formula & theory & remark & result \\
\hline
SnSe(100) (Pnma)/InSb(111)A (F$\bar{4}$3m) stack & r²SCAN+rVV10 & - & work of interfacial separation 0.483 J/m^2; closest atomic contact across the interface 3.01 Å \\
Ir(110) (Fm$\bar{3}$m)/La$_{2}$O$_{3}$(110) (Ia$\bar{3}$) stack & r²SCAN+rVV10 & this method failed a lab check: work of separation & work of interfacial separation 2.24 J/m^2 \\
HfN(100) (Fm$\bar{3}$m)/GeAsSe(001) (Pnna) stack & r²SCAN+rVV10 & this method failed a lab check: work of separation & work of interfacial separation 1.16 J/m^2 \\
LaLuO$_{3}$(111) (Pnma)/AlN(10$\bar{1}$0) (P6$_{3}$mc) stack & r²SCAN+rVV10 & - & work of interfacial separation 2.28 J/m^2; closest atomic contact across the interface 1.75 Å; interface dipole -1.74 eV \\
Ca$_{2}$Ge(001) (Pnma)/CuBSe$_{2}$(110) (I$\bar{4}$2d) stack & r²SCAN+rVV10 & - & work of interfacial separation 1.20 J/m^2; closest atomic contact across the interface 1.99 Å; interface dipole -1.54 eV \\
Pm-3n Nb3Sn(111) on R-3m Bi2Te2Se(0001) & r²SCAN+rVV10 & this method failed a lab check: work of separation & work of interfacial separation 2.25 J/m^2 \\
I41/amd MoB(001) on Cmcm ZrSi2(021) & r²SCAN+rVV10 & - & work of interfacial separation 3.11 J/m^2; closest atomic contact across the interface 1.95 Å; contact potential difference Φ(MoB) − Φ(ZrSi$_{2}$) -0.158 eV \\
Pb(111)/zircon-structured HfSiO$_{4}$(100) & r²SCAN+rVV10 & this method failed a lab check: a work of adhesion's change between two substrates & work of separation (WoS) 0.430 J/m^2; W$_{adh}$ (upper limit 2 × metal surface energy) 0.434 J/m^2; wetting angle θ 93.9 deg \\
Fe(100) (Im$\bar{3}$m)/HfC(100) (Fm$\bar{3}$m) stack & r²SCAN+rVV10 & - & work of interfacial separation 2.47 J/m^2; closest atomic contact across the interface 2.04 Å; contact potential difference Φ(Fe) − Φ(HfC) -0.428 eV \\
Ir(111) (Fm$\bar{3}$m)/CaSnO$_{3}$(0001) (R$\bar{3}$) stack & r²SCAN+rVV10 & this method failed a lab check: work of separation & work of interfacial separation 0.668 J/m^2 \\
Fm-3m PbS(111) on Cmc21 K2Se3(110) & r²SCAN+rVV10 & - & work of interfacial separation 0.431 J/m^2; closest atomic contact across the interface 3.09 Å; interface dipole 0.123 eV \\
CaZrO$_{3}$(001) (Pnma)/InP(110) (F$\bar{4}$3m) stack & r²SCAN+rVV10 & - & work of interfacial separation 1.35 J/m^2; closest atomic contact across the interface 2.14 Å; interface dipole -1.70 eV \\
RbI(100) (Fm$\bar{3}$m)/RbAu(100) (Pm$\bar{3}$m) stack & r²SCAN+rVV10 & - & work of interfacial separation 0.237 J/m^2; closest atomic contact across the interface 3.32 Å; interface dipole -1.16 eV \\
NiSi(111) (Pnma)/SnSe(100) (Pnma) stack & r²SCAN+rVV10 & this method failed a lab check: work of separation & work of interfacial separation 1.40 J/m^2 \\
Pnma PbCl2(100) on Fd-3m Ge(100) & r²SCAN+rVV10 & - & work of interfacial separation 0.693 J/m^2; closest atomic contact across the interface 2.27 Å; interface dipole 1.12 eV \\
P63/mmc Zr(0001) on Pbam Bi2Al4O9(100) & r²SCAN+rVV10 & this method failed a lab check: work of separation & work of interfacial separation 3.55 J/m^2 \\